DFT results

Crystal & System & Method & Remark & ¹⁷O quadrupolar coupling constant C_Q [MHz] \\
\hline
amorphous InGaZnO$_4$ & O atom (bonded to 1 In, 1 Ga and 2 Zn; 3.50 Å from the defect) at an O vacancy holding two H (charge +2; as one H on metal and a hydroxyl; the missing O was bonded to 2 In, 1 Ga and 1 Zn; nearest metals Ga at 2.0 Å, In at 2.2 Å, Zn at 2.5 Å, In at 2.5 Å and Zn at 3.2 Å) & LAK on r²SCAN geometries & such values missed their lab check; a learned potential made the glass & 1.36 \\